Simulation summary

[r2SCAN meta-GGA] Ca₂N₂Si (space group Cmce): lightness (L*) = 49, redness (a*) = -1, yellowness (b*) = -6, metric chroma C*ab = 6
[r2SCAN+rVV10 shifted to the HSE06 gap] BaAgAuGeSe4 (space group C2): calculated absorption onset energy minus bandgap = 1.15 eV, direct absorption onset at α = 10 μm⁻¹ = 2.67 eV, direct optical absorption coefficient α at λ = 589 nm = 1.4 per μm, ideal PCE at 0.5 μm absorber thickness (direct transitions only) = 14.3 %
[HSE06 hybrid DFT] Ag3TiF9 (space group Cc): calculated Eg = 1.07 eV
[r2SCAN meta-GGA] AlPd₅Sc (space group P4/mmm): ε″ (interband, 0.5 eV) = 26, ε″ (interband, 0.75 eV) = 36, ε″ (interband, 1 eV) = 20, ε″ (interband, 1.25 eV) = 10, ε″ (interband, 1.5 eV) = 13, ε″ (interband, 2 eV) = 26
[r2SCAN meta-GGA] MgTi (space group Pmmn): average Bader volume of Mg = 11.8 Å³, average Bader volume of Ti = 25.1 Å³
[HSE06 hybrid DFT] ordered MgSe₀.₅S₀.₅ (space group P3m1): calculated Eg = 3.86 eV
[r2SCAN+rVV10] AsI₂Th₂ (space group P3̄m1): magnitude of e²qQ/h at the As site = 22.4 MHz, position of the highest-frequency peak in the arsenic NQR spectrum = 11.2 MHz, principal component of the electric field gradient at the iodine site = 3.32 ×10²¹ V/m², asymmetry parameter η of the I EFG tensor = 0.00, magnitude of e²qQ/h at the I site = 55.3 MHz, position of the highest-frequency peak in the iodine NQR spectrum = 16.6 MHz
[r2SCAN meta-GGA] Ca₂InS₄ (space group P1̄): elastic tensor component C24 = 4.6 GPa, elastic tensor component C25 = -0.1 GPa, elastic tensor component C26 = -1.0 GPa, elastic tensor component C34 = -0.2 GPa, elastic tensor component C35 = -0.4 GPa, elastic tensor component C36 = -0.7 GPa